DFT results

At the optB88-vdW level, MoAl<sub>4</sub> [I4/m] shows a calculated band gap of 0.00 eV.